hexagonal NbP in P63/mmc by PBEsol => density of states within about 0.2 eV of the Fermi energy 0.496 states/eV per atom, average Fermi velocity 4.326 10⁵ m/s, GH 39.04 GPa, isotropic Young's modulus in the Voigt–Reuss–Hill (VRH) scheme 107.6 GPa, ΔE (vs. I41md phase) 519.6 meV/atom, Hill-averaged Poisson ratio 0.378
tetragonal TiNbN2 in P4/mmm, lattice fixed to that of HfNbN2 by rVV10 => density of states within about 0.2 eV of the Fermi energy 0.577 states/eV per atom, average Fermi velocity 6.533 10⁵ m/s